hybrid DFT (HSE06) gives a Mg_Si center in silicon (defect charge of -2) a distance between Mg and its 4 nearest Si neighbours of 2.48 Å and a radial force constant k_r between Mg and each of its 4 nearest Si neighbours of 6.5 eV/Å². hybrid DFT (HSE06) predicts that Mg on Ge's site in zinc-blende GeSi in F-43m (ordered model, neutral, 2 unpaired electrons) (remark: rough, as its electronic state depends on the k-points) has a d_NN(Mg–Si) of 2.54 Å, a spring constant for stretching between magnesium and the closest silicon atom of 5.6 eV/Å², a Mg–Si distance (2nd to 4th nearest Si atoms) of 2.56 Å and a bond-stretching force constant between magnesium and each of its 2nd to 4th closest silicon atoms of 4.3 eV/Å². DFT (r2SCAN) gives interstitial Mg in 4H-SiC in P63mc (4H polytype, charge +2) a distance from Mg to each of its 4th through 6th closest Si neighbors of 2.47 Å and a bond-stretching force constant k between Mg and its 4th through 6th closest Si atoms of 6.5 eV/Å².